crystal & space group & case & method & result \\
\hline
MoCu$_{3}$O$_{6}$ & P1, #1 & compare: mixture & LDA against the same mixture & formation energy with respect to competing phases (LDA) 96 meV atom⁻¹ \\
LiGe2N3 & Cc & - & DFT (r2SCAN) & mass per unit volume 4.92 g cm⁻³; energy above the lowest-energy combination of other phases 24 meV atom⁻¹; cohesion energy 4.38 eV atom⁻¹ \\
KInSe2 & I4/mcm & - & DFT (PBE) & mass per unit volume 4.31 g cm⁻³; energy above the lowest-energy combination of other phases 12 meV atom⁻¹; cohesion energy 3.01 eV atom⁻¹ \\
U$_{3}$SrK$_{4}$O$_{12}$ & Im-3m, #229 & - & hybrid DFT (HSE06) & calculated minimum direct band gap 4.00 eV \\